{"formula": "elementary step *MoBr₂ → *MoBr + *Br on tetragonal-phase MoSi₂(110) with mixed Mo/Si termination", "xc": "rev-vdW-DF2", "Mo-Br bond length in the transition state (breaking bond) [Å]": 3.48, "magnitude of the imaginary frequency at the transition state in the rigid-slab approximation [cm^-1]": 46, "q_Bader(ads) at the TS [e]": -0.78, "ZPE correction to Ea,fwd [eV]": -0.02}
{"formula": "IrCp(CO)2 adsorbed on Ir(211) precovered with 1.6 (Cp) per nm²", "case": "simulation cell of 1.82 nm² in the surface plane", "xc": "RPBE//rev-vdW-DF2", "remark": "the same calculation in rev-vdW-DF2 missed its lab check on clean surfaces", "ΔE_ads (negative for stable adsorption) [eV]": -2.12}